Simulation summary

Compound	Space group	Theory	Result	measured
neodymium oxysulphide (Nd2O2S)	No. 164	r²SCAN+rVV10	crystal density 6.33 g cm⁻³; energy relative to competing phases -128 meV per atom	density 6.22 g/cm³
BaPd2Bi	Pmmn	r2SCAN	crystal density 8.56 g cm⁻³; energy relative to competing phases 5 meV per atom; electronic density of states at the Fermi level N(EF) 0.48 per eV per atom	-
Mo2Si	No. 140	r2SCAN	crystal density 8.44 g cm⁻³; energy relative to competing phases 60 meV per atom; crystal binding energy relative to isolated atoms 5.61 eV per atom; electronic density of states at the Fermi level N(EF) 0.73 per eV per atom	-
Gd3Pd4	No. 148	r2SCAN	crystal density 10.11 g cm⁻³; energy relative to competing phases -3 meV per atom; crystal binding energy relative to isolated atoms 4.93 eV per atom; electronic density of states at the Fermi level N(EF) 0.45 per eV per atom	-
epsilon-Ti2N	P42/mnm	r2SCAN	crystal density 4.95 g cm⁻³; energy relative to competing phases -53 meV per atom; crystal binding energy relative to isolated atoms 6.17 eV per atom; electronic density of states at the Fermi level N(EF) 0.45 per eV per atom	density 4.913 g/cm³ (X-ray density)
TiReSi	P-62m	r2SCAN	crystal density 10.17 g cm⁻³; energy relative to competing phases -222 meV per atom; crystal binding energy relative to isolated atoms 6.42 eV per atom; electronic density of states at the Fermi level N(EF) 0.21 per eV per atom	-
Sr3Sc4O9	No. 155	r2SCAN	crystal density 4.45 g cm⁻³; energy relative to competing phases 40 meV per atom; crystal binding energy relative to isolated atoms 6.46 eV per atom	-
SrIr2P2	No. 154	r2SCAN	crystal density 9.54 g cm⁻³; energy relative to competing phases -100 meV per atom; crystal binding energy relative to isolated atoms 5.60 eV per atom	-